{"compound": "DB_Si (Ge2O back-bond configuration) near the Si0.75Ge0.25(001)/SiO2/HfO2 interface (Si0.75Ge0.25 at the in-plane lattice constant of Si)", "system": "0.4 Å into the Si0.75Ge0.25 from interface 4, the lower (001) face of Si0.75Ge0.25 against SiO2", "method": "DFT-HSE06", "remark": "one site in one model; this method failed its lab check on Si and SiC", "effective correlation energy U_eff at charge state 0 [eV]": 0.73}
{"compound": "splitting of a free SbO2F molecule into neutral SbO2 and F fragments", "method": "r²SCAN-D4//ωB97X-D3(BJ)", "remark": "not checked against measurements", "bond dissociation energy D_0 [eV]": 3.66}
{"compound": "bare Cu(100) following nitrogen adsorption, 11.8 × 10¹⁴ cm⁻² N added", "system": "1.01 nm² cell", "method": "r²SCAN+rVV10", "remark": "from a provisional projection; the slab may be too thin", "bond-averaged N-Cu ICOHP for added N atoms with Cu coordination number 5 [eV]": -3.16, "mean ICOBI per N–Cu bond, added N with 5 Cu neighbours": 0.38}
{"compound": "a-InGaZnO4 cooled at a rate of 3 × 10¹² K/s", "system": "Zn atom (bonded to 4 O; 2.63 Å from the defect) at interstitial H (charge -1; as H on metal; nearest metals Ga at 1.6 Å, In at 2.1 Å, Zn at 2.6 Å, Zn at 3.2 Å and Zn at 3.3 Å)", "method": "DFT-r2SCAN", "remark": "not checked against measurements; a learned potential made the glass; usually not the lowest form at this charge; includes a lasting rearrangement of the glass; without the cell's charged background, about 0.2 eV higher per unit of positive charge; with the core hole its sign may differ", "initial-state ΔBE(Zn 1s) vs. the Zn mean in the defect-free film [eV]": 0.31, "initial-state contribution to the Zn 1s binding energy shift, referenced to the same atom with no defect present [eV]": 0.36}
{"compound": "inverse spinel zinc orthostannate", "space_group": "P4122, No. 91", "system": "Br_O, on the 8d site with 3 Zn + 1 Sn neighbours at a mean 2.04 Å, in the growth that favours it most, with chemical potentials relative to the elements of -1.33 eV for Br and -2.81 eV for O", "method": "r²SCAN with HSE06 band edges + a hydrogenic model with r²SCAN's band mass", "remark": "not converged with the cell's size; not checked against measurements", "defect formation energy at the valence band maximum (q = 0) [eV]": 2.33}
{"compound": "diamond cubic silicon", "space_group": "Fd-3m, No. 227", "system": "B_Si–Co_i center, charge 0, spin 1, about C3v symmetry, nucleus: Si with 4 Si at 2.36 to 2.39 Å and 1 Co at 2.79 Å, 2.79 Å from the atom with the most spin, mean of 3 alike", "method": "r²SCAN on HSE06 geometries", "remark": "the isotropic part lacks core polarization", "isotropic part of the ²⁹Si hyperfine tensor [MHz]": -11.9, "²⁹Si dipolar hyperfine coupling T (A∥ = a_iso + 2T) [MHz]": -1.31}
{"compound": "hydrogenated amorphous silicon carbon nitride (SiCN:H) with 39 at.% H (model composition Si36N22C28H54)", "system": "reaction Si-H + CH3OH → Si-OCH3 + H2 of one molecule with one Si-H bond, at one 1.5 Å bond picked as typical, with the attacked Si bonded to 1 H, 1 N and 2 C, and the leaving H to 1 Si", "method": "r²SCAN+rVV10", "remark": "the glass is a bond-switching model", "zero-point energy correction to the pre-reaction complex energy (relative to the free gas and the empty glass) [eV]": 0.03, "zero-point energy correction to the transition-state energy relative to the free gas and the empty glass [eV]": -0.05, "ZPE of products minus ZPE of reactants (free gas and empty glass as reactants, by-product removed to the gas phase) [eV]": -0.19}
{"compound": "bare α-Al2O3(0001)", "system": "F atom (bonded to C, and to Al of the surface) of intact adsorbed CF4, coverage 0.73 per nm²", "method": "r²SCAN+rVV10", "d(F–C) [Å]": 1.40, "F–Al(surf) bond length [Å]": 2.05, "height relative to the topmost heavy atom of the surface before adsorption [Å]": 2.2}
{"compound": "the reaction CCHCHCHC(C)CC* → CCHCHCHCC* + C2* on Mo(321)", "method": "rev-vdW-DF2", "remark": "not checked against measurements", "ΔrE for separately adsorbed species [eV]": -0.79}
{"compound": "bare W(110)", "system": "reaction pyrrole → C4H4N* + H* (by C-H scission), 1.13 nm² cell", "method": "r²SCAN+rVV10", "remark": "this method missed its lab check on barriers", "reaction barrier from the adsorbed state [eV]": 0.87, "TS energy relative to separated reactants [eV]": -1.87}
{"compound": "LaCl3(10-10)", "system": "top La atom (originally bonded to 8 Cl) carrying 1 OiPr (the surface has 1 Cl fewer), 1.96 nm² cell", "method": "r²SCAN+rVV10", "Bader atomic charge of La [e]": 2.15, "total Bader charge of the ligands [e]": -0.65, "Δz of the La atom (positive outward) [Å]": -0.03, "shortest La–surface bond length [Å]": 2.90, "number of bonds still linking the La atom to the surface": 7}
{"compound": "Ti(CH3CH(CH3)O)4 adsorbed on Al-terminated γ-TiAl(110)", "method": "optB88-vdW//rev-vdW-DF2", "remark": "the same calculation in rev-vdW-DF2 missed its lab check on binding energies", "adsorption free energy in the harmonic approximation at 200 °C and 10 Pa [eV]": -1.65, "adsorption free energy in the harmonic approximation at 300 °C and 10 Pa [eV]": -1.26, "adsorption free energy in the harmonic approximation at 400 °C and 10 Pa [eV]": -0.87}